Calculated properties

| formula | space group | case | functional | remark | result |
|---|---|---|---|---|---|
| Fe₂BiTiO₆ | R3, no. 146 | - | DFT (PBEsol) | not the ground state | lattice constant a 5.295 Å; lattice constant c 14.19 Å; density 6.717 g/cm³; mean distance to the nearest neighbour 1.979 Å; shortest distance from Fe to its first shell of neighbours 1.947 Å; longest distance from Fe to its first shell of neighbours 2.184 Å |
| AlCoNi | F4̄3m, no. 216 | (001) in-plane biaxial strain of -0.75% | PET-OMat-S (machine-learned potential) | - | volume 13.6 Å³/atom |
| ordered Ge₀.₂Si₀.₈C | P3m1, no. 156 | lattice parameters set to SnSi₄C₅ values | PET-MAD-S 1.6 (machine-learned potential) | - | bulk modulus 158 GPa |
| rutile TiO2 | P42/mnm | -3% biaxial strain in the (001) plane | PET-OMat-S (machine-learned potential) | - | energy relative to the unstrained cell 20.90 meV/atom; mean in-plane stress, positive in tension -10.89 GPa |
| PbAl₂CaO₆ | P4/mmm, no. 123 | - | r2SCAN+rVV10 | - | volume 10.3 Å³/atom |
| Al₃B₅Si | Amm2, no. 38 | - | DFT (PBE) | - | density of states within about 0.2 eV of the Fermi level 0.183 states/eV per atom |
| In₂O₂Te | I4/mmm, no. 139 | - | DFT (PBE) | - | energy of formation -0.85 eV/atom |
| Ga4PAs3 | Cm | - | PBE+D3(BJ) | - | energy of formation -0.33 eV/atom |